First-principles data

| Crystal | Space group | Case | Method | Remark | Formation energy [eV per atom] | observed |
|---|---|---|---|---|---|---|
| BiHf6Sb | P-6m2 | - | PET-OMat-S (machine-learned potential) | - | -0.11 | - |
| O6Sr2TaZr | P4/mmm | - | PBE | doubtful: it includes the strain energy of another functional's geometry | -3.08 | - |
| BGaNSb | Pmn21 | - | r²SCAN | - | 0.01 | - |
| W4STe7 | Pm | - | rVV10 | doubtful: it includes the strain energy of another functional's geometry | 0.00 | - |
| Al2AsGaSb2 | Imm2 | - | PET-OMat-S (machine-learned potential) | - | -0.22 | - |
| WVMo2Te8 | P3m1 | - | LDA | doubtful: it includes the strain energy of another functional's geometry | -0.24 | - |
| eta2-AlCu | C2/m | - | LDA | doubtful: it includes the strain energy of another functional's geometry | -0.24 | formation enthalpy = -39.9 kJ/mol (η2) |
| AlGaIn2Sb4 | P-4m2 | - | PBEsol | - | -0.08 | - |
| CsLiO | P63/mmc | - | SCAN | - | -1.39 | - |
| Ta3NbC4 | C2/m | - | TPSS | doubtful: it includes the strain energy of another functional's geometry | -0.71 | - |
| Mg6S5Se | P3m1 | - | PET-MAD-S 1.6 (machine-learned potential) | - | -1.64 | - |
| N2OZr2 | P21/m | P21/m starting geometry | SevenNet-l3i5 (machine-learned potential) | - | -1.99 | - |